r2SCAN predicts that NaFe2GeN (#63) has a net spin moment of 0.00 μ_B/atom. PBE predicts that Nb3Co2Si3 (#63) has a net spin moment of 0.00 μ_B/atom. r2SCAN predicts that Co6Ga2Se7S2 (F222) has a net spin moment of 0.00 μ_B/atom. r2SCAN gives Ru3As2P4 (#58) a net spin moment of 0.00 μ_B/atom. PBE predicts that Hf7O11N2 (#12) has a net spin moment of 0.00 μ_B/atom. r2SCAN+rVV10 gives TaO2F (#152) a net spin moment of 0.00 μ_B/atom. r2SCAN+rVV10 gives AcTeI (#129) a net spin moment of 0.00 μ_B/atom. r2SCAN predicts that K6Cu6AlF21 (#148) has a net spin moment of 0.00 μ_B/atom. r2SCAN+rVV10 gives RbAgBr3 (#12) a net spin moment of 0.00 μ_B/atom. r2SCAN predicts that KBaCo4P4 (Cmmm) (remark: the magnetic order is undecided) has a net spin moment of 0.14 μ_B/atom. PBE gives MnFeCoAs (#216) a net spin moment of 1.25 μ_B/atom. r2SCAN+D4 gives S2OCl6 (P1) a net spin moment of 0.00 μ_B/atom.